4H-silicon carbide, F_C center, 4H polytype, hexagonal (h) C site, charge -1, F relaxed off the site by r²SCAN => fluorine–silicon separation for the 4th closest Si in the combined coordination environment of F and its unrelaxed site 2.50 Å, k_stretch(F–Si) for the 4th closest Si to F among those adjacent to it or to its initial site 1.4 eV/Å²
baddeleyite-type hafnium oxide, C_Hf center, charge -4, C relaxed off the site, like an interstitial beside a vacancy by r²SCAN => carbon–oxygen separation for the 5th closest O in the combined coordination environment of C and its unrelaxed site 3.52 Å, k_stretch(C–O) for the 5th closest O to C among those adjacent to it or to its initial site -0.5 eV/Å², carbon–oxygen separation for the 6th closest O in the combined coordination environment of C and its unrelaxed site 4.22 Å, k_stretch(C–O) for the 6th closest O to C among those adjacent to it or to its initial site 0.0 eV/Å², carbon–oxygen separation for the 7th closest O in the combined coordination environment of C and its unrelaxed site 4.52 Å, k_stretch(C–O) for the 7th closest O to C among those adjacent to it or to its initial site -0.1 eV/Å²
water-solvated [Al(C2O4)(OH)(H2O)3] complex, octahedral, singlet, ligand bound by 2 carboxyl O; ligand, in any protonation state: oxalate by ωB97M-V/SMD//B3LYP-D4 with 12 explicit outer waters => total intrinsic atomic orbital (IAO) charge on the outer waters 0.09 e
tetragonal (P42/nmc) Hf0.5Zr0.5O2 with Ca on 3.12% of the cation sites and compensating vacancies on 1.56% of the O sites, clamped to the polar phase's (111) plane at -1% biaxial strain, in its own lowest orientation, one quasi-random Zr16Hf15CaO63 cell by r²SCAN+rVV10 (remark: the tetragonal cell is distorted, and is tetragonal only on average) => effective coordination number of calcium 6.5, d_mean(Ca), bond length 2.323 Å, effective coordination number of hafnium 6.6, d_mean(Hf), bond length 2.126 Å, effective coordination number of zirconium 6.7, d_mean(Zr), bond length 2.150 Å
wurtzite AlN in P63mc, Au on Al's site, charge +1, 3 unpaired electrons, no free-carrier scattering, 1e20 defects/cm³ by HSE06 (partly with r²SCAN force constants) + T-matrix and Boltzmann transport (remark: the same calculation in r2SCAN missed its lab check on dopants that give free carriers; the defect's scattering is probably a little low; leaves out scattering by the defect's spin or reorientation; from a small supercell, whose images affect the defect strongly) => mode-averaged phonon-defect scattering rate at 2 THz with only the interatomic force constants (IFCs) perturbed 0.40 ns⁻¹, mode-averaged phonon-defect scattering rate at 3 THz with only the interatomic force constants (IFCs) perturbed 2.5 ns⁻¹, mode-averaged phonon-defect scattering rate at 4 THz with only the interatomic force constants (IFCs) perturbed 11 ns⁻¹, mode-averaged phonon-defect scattering rate at 6 THz with only the interatomic force constants (IFCs) perturbed 190 ns⁻¹, mode-averaged phonon-defect scattering rate at 8 THz with only the interatomic force constants (IFCs) perturbed 100 ns⁻¹, mode-averaged phonon-defect scattering rate at 12 THz with only the interatomic force constants (IFCs) perturbed 99 ns⁻¹
the gas-phase dissociative ionization e⁻ + SnMeI2 → SnMeI + I⁺ + 2 e⁻ by B2GP-PLYP-D3(BJ)//ωB97X-D3(BJ) (remark: not checked against measurements) => 0 K thermochemical threshold energy 11.71 eV
reaction cyclo[CH2CH2CHCHCH]* → CpH* + H* on Ni-terminated δ-Ni2Si(100) (axes b < a < c) by r²SCAN+rVV10//rev-vdW-DF2 (remark: not checked against measurements) => reaction energy relative to isolated adsorbed species, without coadsorbate interactions -0.39 eV
gaseous MnCl2, name: manganese dichloride by ωB97M-V//ωB97X-D3(BJ) (remark: spin-contaminated) => Cl 3p character of the orbital vacated on vertical ionization 85 %, Mn 3d character of the orbital vacated on vertical ionization 14 %, rms radius of the orbital vacated by ionization without geometry relaxation 2.2 Å